With r2SCAN on HSE06 geometries, we obtain for a Mg dopant on an In site in bixbyite indium(III) oxide (charge 0, spin 1/2, on the In site with 6 O at a mean 2.19 Å, about C2 symmetry, nucleus: In with 6 O at 2.12 to 2.24 Å, 4.99 Å from the atom with the most spin, mean of 2 alike) (remark: a lower, rearranged state exists) a ¹¹⁵In nuclear quadrupole coupling constant of -119 MHz and a site spin magnetisation (Voronoi-cell integration) of 0.000 electrons.
With DD-PBE0 on HSE06 geometries, we obtain for N in an interstitial position in monoclinic IGZO (P2/m, no. 10) (Ga and Zn ordered in rows, charge +2, spin 1/2, about Cs symmetry, nucleus: In with 6 O at 2.11 to 2.23 Å, 4.46 Å from the atom with the most spin, mean of 2 alike) (remark: the sign means little, as η is near 1) a ¹¹⁵In nuclear quadrupole coupling constant of 181 MHz.